Computed values

| crystal | space group | system | method | result | lab value |
|---|---|---|---|---|---|
| InSc4N5 | R-3m | +1.5% biaxial strain in the (10-10) plane, other dimensions held | PET-MAD-S 1.6 (machine-learned potential) | ΔE vs. the undeformed cell 7.738 meV atom⁻¹; average in-plane stress (tensile positive) 6.862 GPa | - |
| CaHf2O5 | Cmcm | +1.5% biaxial strain in the (001) plane | r2SCAN | average volume per atom 14.6 Å³ per atom | - |
| Sn3CoFe2Sc3 | P-62m | - | PBE | unit cell dimension a 7.339 Å; unit-cell edge length c 3.489 Å | - |
| TaRe2S5Se | - | sheet, +1.2% uniaxial strain in its plane, at right angles to a shortest lattice vector | PBE | ΔE vs. the undeformed cell 1.206 meV atom⁻¹; in-plane uniaxial stress (+ tensile, − compressive) 1.087 N/m | - |
| B2NP | P3m1 | at 6 GPa | r2SCAN+D3(BJ) | unit cell dimension a 2.683 Å; unit-cell edge length c 17.75 Å; ρ 2.998 g/cm3; average nearest-neighbour interatomic distance 1.671 Å; smallest first-neighbour distance of phosphorus 1.792 Å; longest P bond length in the first coordination shell 1.904 Å | - |
| PtCu | P4/mmm | at 6 GPa | PBE | ⟨vF⟩ 4.196 10⁵ m/s | - |
| CaTiO3 (calcium titanate) | Amm2 | - | MACE-MPA-0 (machine-learned potential) | enthalpy of formation -3.24 eV atom⁻¹ | CaTiO3 (orthorhombic perovskite, Pnma): formation enthalpy = -1660.6 kJ/mol (298 K) |
| AlBaS2F | P4/mmm | - | PBEsol | C44 67.90 GPa | - |